gaseous Rh(acac)(C2H4), name: (acetylacetonato)(ethylene)rhodium
functional: G0W0@ωB97X-D3(BJ)//ωB97X-D3(BJ)
remark: not checked against measurements
BE of occupied level 1 (levels counted from the highest, degeneracies grouped): 7.2 eV
BE of occupied level 2 (levels counted from the highest, degeneracies grouped): 7.6 eV
BE of occupied level 3 (levels counted from the highest, degeneracies grouped): 8.3 eV
BE of occupied level 4 (levels counted from the highest, degeneracies grouped): 8.3 eV
BE of occupied level 5 (levels counted from the highest, degeneracies grouped): 9.0 eV
BE of occupied level 6 (levels counted from the highest, degeneracies grouped): 9.9 eV

amorphous In-Ga-Zn oxide (In:Ga:Zn = 1:3:6), O atom (bonded to 1 In, 1 Ga and 2 Zn; 2.83 Å from the defect) at interstitial H (charge -1; as H on metal; nearest metals Zn at 1.6 Å, Zn at 1.9 Å, Zn at 2.7 Å, Ga at 2.9 Å and Zn at 3.3 Å)
functional: LAK on r2SCAN geometries
remark: such values missed their lab check; a learned potential made the glass; usually not the lowest form at this charge; includes a lasting rearrangement of the glass
C_Q (e²qQ/h) of ¹⁷O: 2.36 MHz

A-lanthanum oxide, Y–Al defect pair (YLa–AlLa), charge -1, spin 1/2, about Cs symmetry, nucleus: Al with 4 O at 1.78 to 1.82 Å, 1 Y at 3.19 Å and 2 La at 3.24 Å, part of the defect, 3.19 Å from the atom with the most spin
functional: PBEsol on HSE06 geometries
²⁷Al C_Q: 8.53 MHz
net spin within the atom's Voronoi cell: 0.004 electrons

bare tetragonal SrTiO3(001), TiO2-ended, ordered monolayer of the carboxylic acid C7H6O2 (R-COOH → RCOO* + H*, R = phenyl, H* on a surface anion)
functional: BEEF-vdW on rev-vdW-DF2 geometries
remark: this kind of calculation missed its lab check
packing density with the lowest energy per molecule among 2.2, 3.3 and 4.95: 2.20 molecules/nm²

single Co atom inserted into an amorphous SiCN:H network with 21 at.% H, defect charge 0, energetically preferred site of each cell, arithmetic mean over cells
functional: r2SCAN meta-GGA
remark: this method missed its lab check; the glass is a bond-switching model; the guest binds to a flaw of the glass in some cells
minimum interatomic distance to Co: 1.88 Å

acid ionization [Ge(C2H3O2)(C2H4O2)(OH)3](aq) ⇌ H⁺(aq) + [Ge(C2H3O2)2(OH)3]⁻(aq), ligand, in any protonation state: acetate
functional: DLPNO-CCSD(T)/CBS//B3LYP-D4 plus ωB97M-V/SMD solvation with no outer waters and a literature proton hydration energy
remark: the same calculation in ωB97M-V/SMD missed its lab check; the method's mean absolute error on like measurements is 4.4 log units
acid ionization constant (pK_a) at 25 °C: 1.6

Ru(0001)-p(2×2)-O (θ = 1/4, hcp sites), Co atom (in C12H9Co2O6; bonded to 5 C, and to 2 Ru of the surface) of reacted dicobalt hexacarbonyl tert-butylacetylene (split into C12H9Co2O6 (on O and Ru) and H (on Ru)), adsorbate coverage of 0.57 per nm²
functional: r2SCAN ΔSCF on r2SCAN+rVV10 geometries
remark: not checked against measurements; other products may be lower; less sure for a transition metal in a compound
core-level Co 2p3/2 binding-energy shift (relative to Co bonded to 5 C and Co in gaseous CCTBA, after adding the adsorbate-free surface's work function): -2.37 eV
initial-state part of the Co 2p3/2 shift (relative to Co bonded to 5 C and Co in gaseous CCTBA, after adding the adsorbate-free surface's work function): -0.11 eV
final-state (screening) part of the Co 2p3/2 shift (relative to Co bonded to 5 C and Co in gaseous CCTBA, after adding the adsorbate-free surface's work function): -2.26 eV

uncovered AlN (10-10) crystal face, etch step SF6(g) → 3 F (each on 1 Al) + SF3 (on 1 N) (SF6 breaking its S-F bond), in-plane cell area of 0.93 nm²
functional: RPBE//r2SCAN+rVV10
remark: not checked against measurements; a spin crossing wasn't calculated
E(TS) − E(adsorbed reactants): 0.11 eV
barrier height relative to the separated reactants: 0.33 eV
reverse barrier: 5.16 eV
overall activation energy (maximum energy increase from any state to any subsequent state): 0.33 eV